Computed values

formula & symmetry & system & method & remark & result \\
\hline
Sc₃LaAs₄Se₄ & Pm, no. 6 & - & HSE06 & - & computed minimum direct band gap 0.909 eV \\
Be₃PbS₃Se & Pmm2, no. 25 & - & PBEsol & doubtful & electron band mass 0.58 m_0 \\
VCo₄Ge & Pmc2₁, no. 26 & - & WC & doubtful: it includes the strain energy of another functional's geometry & E_form -0.2 eV atom⁻¹ \\
AgNi₅Se & P4/mmm, no. 123 & - & HISS & - & average volume per atom 13 A^3/atom \\
Sn₃Nb₂S₁₀ & C2/m, no. 12 & strained +4.5% in shear between [010] and [100] & rVV10 & - & electron band mass 1.52 m_0 \\
Pd₂ZrMg & P6₃/mmc, no. 194 & - & WC & - & DOS within ~0.2 eV of E_F 0.654 states/eV per atom; relative total energy (Fm3̄m phase taken as zero) 44.13 meV/atom \\
ZnSn₂O₂Cl₂ & C2/m, no. 12 & - & SevenNet-l3i5 (machine-learned potential) & without LO-TO splitting & highest phonon wavenumber at q = 0 (without LO–TO splitting) 482 1/cm \\
AgCuLa₂Sr₂O₈ & Amm2, no. 38 & - & BEEF-vdW & - & computed E_g 0.0 eV \\